First-principles data

LaNiGe in P-6m2 was studied in DFT-r2SCAN, where its formation energy from the elements equals -0.74 eV/atom.
Within r²SCAN+U, Sr<sub>3</sub>CoTi<sub>2</sub>O<sub>9</sub> in P-3m1, #164 is found to have a formation energy from the elements of -2.93 eV/atom.
AgSe<sub>2</sub>Cl in P2<sub>1</sub>/c, #14 was studied in r²SCAN+rVV10, where its formation energy from the elements equals -0.31 eV/atom.
Within DFT-r2SCAN, Cs<sub>2</sub>BaPuO<sub>6</sub> in Fm-3m, #225 is found to have a formation energy from the elements of -2.31 eV/atom.